Simulation summary

CaFe2O4-type Dy₂BaS₄ was studied in HSE06, where its εs equals 14.5. Within r²SCANh, triclinic Pr₂SiO₄CN₂ (P-1) is found to have an εs of 11.6.